Simulation summary

DFT (LDA) run on simple hexagonal Si (P6/mmm, hexagonal), started as Cmcm finished: density of states within about 0.4 eV of the Fermi level = 0.396 states/eV per atom
DFT (PBEsol) run on D03 Fe₃Si finished: elastic constant C12 = 186.2 GPa, elastic constant C44 = 163.7 GPa, largest spin moment on one atom = 2.482 μB, Poisson's ratio (Hill average) = 0.290; vs observed: C12 156.27 GPa (DO3), C44 135 GPa (single crystal, 293 K, ultrasonic), ordered moment 2.2 μB (DO3, for Fe, Fe [B] site, 8 Fe neighbours)
mBEEF run on Ge1 Li1 Pd1 Sc1 (P4₂22, tetragonal) finished: density of states within about 0.4 eV of the Fermi level = 0.471 states/eV per atom
DFT (PBEsol) run on Ba2 Co1 O6 P1 (Fm3̄m, cubic), no spin finished: lattice constant a = 7.648 Å, density = 6.839 g/cm³, mean distance to the nearest neighbour = 1.987 Å
DFT (PBEsol) run on Hg5 Mg3 S7 Se1 (P3m1, trigonal) finished: volume = 25 Å³/atom
DFT (PBEsol) run on Ag2 Li1 Sb2 Yb1 (P3̄m1, trigonal), +3% biaxial strain in the (0001) plane, other dimensions held finished: energy relative to the unstrained cell = 17.57 meV/atom, mean in-plane stress, positive in tension = 4.078 GPa
PBEsol+D3 run on C9H7N3OS (P-1) (remark: doubtful) finished: hole mass (harmonic mean over directions) = 5.968 m_e
DFT (r2SCAN) run on As4 Hg1 Mg1 Pb2 (I4̄, tetragonal), -0.5% biaxial strain in the (001) plane finished: volume = 30 Å³/atom
DFT (r2SCAN) run on Hg7 S2 Te5 (R3m, rhombohedral), at 1.5 GPa finished: change in volume = -3.164 %
hybrid DFT (HSE06) run on Pb3MgSe4 (R-3m) finished: calculated band gap = 0.8 eV
hybrid DFT (HSE06) run on As2 Ga3 In1 N2 (Cmm2, orthorhombic) finished: density of states within about 0.2 eV of the Fermi level = 0.097 states/eV per atom
DFT (r2SCAN) run on Hf1 Re1 Se4 (Cmmm, orthorhombic) finished: net magnetic moment = 0.3 μB/atom
hybrid DFT (HSE06) run on Hf3 O9 Pb2 Sr1 (Cmmm, orthorhombic) finished: calculated smallest direct gap = 4.361 eV
PET-OMat-S (machine-learned potential) run on Al2 Ga2 N1 P3 (P3m1, trigonal) finished: elastic constant C44 = 42.89 GPa, Poisson's ratio (Hill average) = 0.273, Vickers hardness (empirical estimate) = 7.185 GPa, longitudinal speed of sound in a polycrystal = 6.669 km/s, transverse speed of sound in a polycrystal = 3.728 km/s, elastic Debye temperature = 469.6 K
PET-MAD-S 1.6 (machine-learned potential) run on tetragonal GeS₂ (I4̄2d, tetragonal) finished: shear modulus (Hill average) = 16.71 GPa, Young's modulus (Hill average) = 41.03 GPa, elastic constant C11 = 45.45 GPa, elastic constant C12 = 2.36 GPa, elastic constant C13 = 24.16 GPa, elastic constant C33 = 44.36 GPa; vs observed: GeS2 (amorphous): shear modulus 8.9 GPa, Young's modulus 20 GPa
HSE06+D3(BJ) run on Ag1 Au1 S1 (Ima2, orthorhombic) finished: calculated band gap = 0.7 eV